compound, space group, system, theory, remark, result
Au3Ti2Ca, No. 123, -, PBEsol+DMFT, -, largest long-lived d-shell local moment in the paramagnetic state 0.569 μB; largest instantaneous d-shell magnetic moment 1.743 μB; quasiparticle mass renormalization 1.432
Ir2LaSrP2, No. 164, -, RPA@r²SCAN, -, ΔEf -1.0 eV per atom
Ag4OSe, No. 99, -, LDA, doubtful: it relaxed to a cell whose proportions differ from the given one's by over 8%, calculated energy gap 0.0 eV
Mg2NaRbAs2, No. 99, -, r²SCAN, -, calculated energy gap 1.3 eV
Hg3CdRh2, No. 65, -, PBEsol, -, softest optical mode frequency at q = 0 (negative if unstable) 67.67 1/cm
Zn2CaSiGe, No. 63, -, r²SCAN+SOC, -, ΔEf -0.3 eV per atom
Ge2Sn2S3Se, No. 160, -, PBEsol, -, softest optical mode frequency at q = 0 (negative if unstable) 34.75 1/cm
Ru3CuSi2, P4/mmm, -, HSE06, -, D(E) averaged from about 0.2 eV below to about 0.2 eV above EF 0.566 states/eV per atom
KNbO3, P4mm, -, AM05, -, calculated energy gap 1.6 eV
VFe4AlSi2, R-3m, -1.5% biaxial strain in the (10-10) plane, r²SCAN, -, softest optical mode frequency at q = 0 (negative if unstable) 213.6 1/cm
HgMg2O3, No. 47, -, r²SCAN, -, D(E) averaged from about 0.4 eV below to about 0.4 eV above EF 0.070 states/eV per atom
YZnAs, P-6m2, -, PET-OMat-S (machine-learned potential), -, V/N 20 Å^3/atom
Ga3AsN2, No. 36, -, HSE06, -, calculated energy gap 2.3 eV
NbPd, Pmma, -, PBEsol, without LO-TO splitting, highest phonon wavenumber at q = 0 (without LO–TO splitting) 219 1/cm
cubic antiperovskite SnSr3O, -, [001] axis strained uniaxially by -0.8%, PBEsol+D3, without LO-TO splitting, highest phonon wavenumber at q = 0 (without LO–TO splitting) 289 1/cm
SrHgAsI, R-3m, -, HSE06+D3(BJ), -, V/N 31 Å^3/atom
AuCo3Ca2, No. 166, +1% biaxial strain parallel to (10-10), PBEsol+DMFT, -, largest long-lived d-shell local moment in the paramagnetic state 0.996 μB; largest instantaneous d-shell magnetic moment 1.608 μB; quasiparticle mass renormalization 3.554
Hg2Mg2S3Se, No. 160, "biaxially strained by -3% in the (11-20) plane, cell otherwise fixed", PBEsol, -, softest optical mode frequency at q = 0 (negative if unstable) 13.38 1/cm
NbTaGe, No. 69, -, OFR2, -, V/N 17 Å^3/atom
Pb3ZnTe4, No. 215, -, HSE06, -, ΔEf -0.3 eV per atom
Tl2CaO2, No. 166, -, r²SCAN+D3(BJ), -, V/N 19 Å^3/atom
Ba2CaGeTe4, P2/m, -, r²SCAN, -, V/N 37 Å^3/atom
AgLuO, No. 129, -, SOGGA, -, calculated energy gap 0.0 eV
AgGaSnSe4, I-4, -, r²SCAN+D3(BJ), -, V/N 27 Å^3/atom